DFT results

Formula; Space group; Theory; Remark; ΔE_f [eV atom⁻¹]
ScVSi2; Pmma; PW91; doubtful: it includes the strain energy of another functional's geometry; -0.3